[sX-LDA] MgZn2N2 (P-3m1, #164), ε_biax = +2% in the (0001) plane: theoretical direct band gap = 1.125 eV